HfS2 on GeBi2Te4 was studied in r²SCAN+rVV10 with HSE06 band edges (remark: this method failed a lab check: barrier for holes), where its valence band offset (GeBi2Te4 relative to HfS2) equals 1.416 eV.
copper(111) deposited on yttrium oxide (110) (bixbyite type) was studied in r²SCAN+rVV10 with HSE06 band edges, where its n-type Schottky barrier height equals 2.52 eV.
Within r²SCAN+rVV10 with HSE06 band edges, a zirconium nitride bromide/hafnium trisulfide heterobilayer is found to have a conduction band offset (ZrNBr relative to HfS3) of 0.234 eV.
Within r²SCAN, Te-doped type-B NiSi2/Si(111) interface (Te on Si site) (1.95×10¹⁴ cm⁻²) (remark: an idealized interface; this method failed its lab check) is found to have an E_seg (from bulk Si) of -1.24 eV, a segregation energy E_seg from the NiSi2 interior of -2.01 eV, a partition energy in NiSi2 relative to Si of 0.78 eV and an n-SBH shift relative to the undoped interface of -0.49 eV.
PdSi on GaSb(001) was studied in r²SCAN with HSE06 band edges (remark: this method failed a lab check: a barrier's change between two contacts on one III–V crystal; this method failed a lab check: a barrier's change between two nitrides or other such compounds on Si or Ge), where its n-type Schottky barrier height equals 0.52 eV and its p-type Schottky barrier height equals 0.02 eV.
Within r²SCAN+rVV10, the orthorhombic beryllium silicon nitride (010)/cubic indium antimonide (110) interface is found to have a work of interfacial separation of 0.68 J m-2, a shortest film–substrate distance of 2.13 Å and an interfacial dipole of 0.70 eV.
I-42d CuBS2(101) on I41/a BaMoO4(101) was studied in r²SCAN+rVV10, where its work of interfacial separation equals 0.88 J m-2, its shortest film–substrate distance equals 1.88 Å and its interfacial dipole equals 1.75 eV.
In experiments on the interface of InP with CdS, the conduction band offset is 0.3 eV (in size, (100) face, crystalline CdS on InP(100), photoemission). Within r²SCAN+rVV10, cubic indium phosphide (100) deposited on cubic cadmium sulfide (100), lattice match 2 (remark: this method missed its lab check) is found to have a conduction band offset (InP relative to CdS) of 0.05 eV.
Within r²SCAN, the ScRh–diamond(110) interface is found to have an interfacial energy per unit area (γ_int) of 3.77 J m-2.
a hexagonal chromium aluminum carbide (0001)/ferroelectric orthorhombic hafnium oxide (210) Schottky contact was studied in r²SCAN+rVV10 with HSE06 band edges (remark: this method failed a lab check: a barrier's change between two metals on one substrate), where its n-type Schottky barrier height equals 1.70 eV and its p-type Schottky barrier height equals 4.34 eV.
the TiRe–aluminum nitride (0001) interface was studied in r²SCAN with HSE06 band edges (remark: this method failed its lab check), where its n-type Schottky barrier height equals 1.99 eV and its p-type Schottky barrier height equals 3.62 eV.
the strontium–aluminum nitride (000-1) interface was studied in r²SCAN with HSE06 band edges (remark: this method failed its lab check), where its n-type Schottky barrier height equals 3.48 eV and its p-type Schottky barrier height equals 2.13 eV.
Within r²SCAN+rVV10 with HSE06 band edges, a niobium(110) contact to 1L-α-In2Se3 (octahedral indium down) (remark: the sheet didn't stay whole; this method failed a lab check: a barrier's change between two contacts, against spectra) is found to have an n-type Schottky barrier height of 0.534 eV and a p-type Schottky barrier height of 1.003 eV.
hafnium oxide (010) (Pbca) deposited on tetragonal krypton difluoride (101) was studied in r²SCAN+rVV10 with HSE06 band edges, where its valence band offset (HfO2 relative to KrF2) equals 0.67 eV and its conduction band offset (HfO2 relative to KrF2) equals 2.03 eV.
Within r²SCAN+rVV10, Pm-3m ScAl3(110) on P-4m2 AlInP2(100) [zincblende (110)] is found to have a shortest film–substrate distance of 2.67 Å and an interfacial dipole of -1.20 eV.
Within HSE06, tetragonal silver indium sulfide (103) deposited on chalcopyrite copper aluminum ditelluride (103) (remark: not checked against measurements) is found to have a valence band offset (AgInS2 relative to CuAlTe2) of -0.92 eV and a conduction band offset (AgInS2 relative to CuAlTe2) of -1.57 eV.
Within HSE06 with r²SCAN's spin-orbit shift, a PtTeSe/gallium selenide heterobilayer is found to have a theoretical bandgap of GaSe of 2.983 eV and a theoretical bandgap of PtTeSe of 1.131 eV.
Within r²SCAN+rVV10 with HSE06 band edges, zircon-type calcium chromate (101) deposited on rhombohedral IGZO(11-20) is found to have a valence band offset (CaCrO4 relative to InGaZnO4) of -1.08 eV and a conduction band offset (CaCrO4 relative to InGaZnO4) of -0.51 eV.
Within r²SCAN with HSE06 band edges, the YAu–gallium nitride (000-1) interface (remark: this method failed its lab check) is found to have an n-type Schottky barrier height of 1.00 eV and a p-type Schottky barrier height of 2.15 eV.
As measured, Cu on SiC has a Schottky barrier for electrons of 1.3 eV (300 K, n-type, highest reported value). Within r²SCAN+rVV10 with HSE06 band edges, copper(001) deposited on silicon carbide (110) (zinc blende structure) is found to have an n-type Schottky barrier height of 0.70 eV.
Within r²SCAN+rVV10, the hexagonal vanadium aluminum carbide (0001)/tetragonal bismuth oxyfluoride (001) interface (remark: this method failed a lab check: work of separation) is found to have a work of interfacial separation of 1.76 J m-2.
Within r²SCAN+rVV10, the fcc platinum(111)/fcc gold(111) interface is found to have a work of interfacial separation of 2.98 J m-2, a shortest film–substrate distance of 2.66 Å and a Φ(Pt) − Φ(Au) of 0.56 eV.
the IrGa–3C-SiC(100) interface was studied in r²SCAN, where its interfacial energy per unit area (γ_int) equals -0.16 J m-2.
the hexagonal Ti2GaC(0001)/ferroelectric orthorhombic zirconia(100) interface was studied in r²SCAN+rVV10 (remark: this method failed a lab check: work of separation), where its work of interfacial separation equals 3.44 J m-2.